Simulation summary

- cesium hexafluorotantalate(V) (space group Fm-3m): PBEsol+D3(BJ)-ATM shear modulus (Hill average) 3.87 GPa, Young's modulus (Hill average) 10.55 GPa, elastic constant C11 34.17 GPa, elastic constant C12 2.19 GPa, elastic constant C44 0.60 GPa
- BaAu3Si (space group I4mm): PET-MAD-S 1.6 (machine-learned potential) shear modulus (Hill average) 23.88 GPa, Young's modulus (Hill average) 64.80 GPa, elastic constant C11 122.0 GPa, elastic constant C12 38.19 GPa, elastic constant C13 62.06 GPa, elastic constant C33 111.6 GPa
- zinc blende magnesia: DFT (PBEsol) shear modulus (Hill average) 45.59 GPa, Young's modulus (Hill average) 121.4 GPa, elastic constant C11 145.7 GPa, elastic constant C12 106.8 GPa, elastic constant C44 79.66 GPa; vs lab value: MgO (cubic, Fm-3m): Young's modulus 320 GPa; MgO (periclase, Fm-3m): shear modulus 131 GPa (298 K, VRH aggregate from single-crystal moduli)
- TaVNbRu (space group Imma): PET-OMAD-S (machine-learned potential) shear modulus (Hill average) 79.72 GPa, Young's modulus (Hill average) 212.0 GPa, highest zone-centre vibration of the computed cell 271.4 cm⁻¹, energy of mixing from Ta2NbRu and V2NbRu in the P4/mmm structure 45.14 meV/atom, Poisson's ratio (Hill average) 0.330, longitudinal speed of sound in a polycrystal 5.210 km/s